First-principles data

## Rh_3/Si(100)-(2×1) with each dimer capped by one OH and one H, all OH groups lying along one side of the row, lowest form found, including any reaction with the surface
r2SCAN+rVV10 results
remark: this method missed its lab check; may include a change of the surface itself; an atom lies within the surface; it reacts with the surface, and a lower structure may well be missing
cluster binding energy per atom vs. separated adatoms on the surface (positive = bound): 0.68 eV
energy per atom above the bulk-metal reference: 0.16 eV
cluster binding energy per atom with respect to atoms in vacuum (> 0 if bound): 5.63 eV